DFT results

compound, space group, system, theory, remark, result
gas-phase dissociative ionization e⁻ + 4-MeC6H4NH2 → C7H8N (SMILES Cc1ccc([NH])cc1) + H⁺ + 2 e⁻, -, parent molecule: 4-methylaniline, B2GP-PLYP-D3(BJ)//ωB97X-D3(BJ), this method's mean absolute error is over its lab check's limit; spin-contaminated, 0 K thermochemical limit for the reaction 17.51 eV
Ti2CN, I4_1/amd, "ruthenium diffusing interstitially, an ordered alloy", RPBE on r2SCAN geometries, not checked against measurements, "migration barrier Em (∥ [100]) 0.72 eV; 3D migration barrier 0.97 eV; solution energy at the highest saddle point, relative to bulk Ru 9.07 eV"